DFT results

The reaction Si-Si + H2 → Si-H + H-Si of one molecule with one Si-Si bond in amorphous H12Si108 (a-Si:H, 10 at.% H) (single site chosen for low TS energy: bond length 2.34 Å, attacked Si bound to 4 Si, leaving Si bound to 4 Si at 93°, 104° and 139° to the reacting bond) was studied in transition-state theory on r2SCAN+rVV10 (remark: not checked against measurements; a learned potential made the glass; other bonds change too; some cells of the glass have a lower form; the highest of 3 saddles; rough, as the saddle's unstable mode wasn't resolved; no tunnelling or back reaction), where its log10 of the rate per bond in s⁻¹ (in equilibrium with the gas at 1 bar, 400 °C) equals 0.3 and its log10 of the rate per bond in s⁻¹ (in equilibrium with the gas at 1 bar, 900 °C) equals 3.1.